## cubic Cd3O4Sr (space group Pm-3m)
DFT-HSE06 results
E_f: -1.43 eV per atom

## orthorhombic GaITe (space group Pmn21)
HSE06+D3 results
E_f: -0.48 eV per atom

## GeNb2O6 (space group Pbcn)
DFT-HSE06 results
E_f: -2.32 eV per atom

## rhombohedral SbSe3Si (space group R-3)
r²SCAN+rVV10 results
E_f: -0.38 eV per atom

## cubic Fe4Sb12Th (space group Im-3)
DFT-PBEsol results
E_f: -0.25 eV per atom

## ZrSeS2 (space group P21/m)
r²SCAN+rVV10 results
E_f: -1.33 eV per atom

## orthorhombic BeCrLuO4 (space group Pnma)
DFT-r2SCAN results
E_f: -3.01 eV per atom

## rhombohedral Sb2Se2Te (space group R3m)
rev-vdW-DF2 results
E_f: -0.22 eV per atom